ordered Sr0.5Ca0.5Mg2 (space group P6_3mc, No. 186) by r2SCAN (remark: doubtful: it includes the strain energy of another functional's geometry) → formation energy referenced to the P63/mmc phases of CaMg2 and SrMg2 3.294 meV atom⁻¹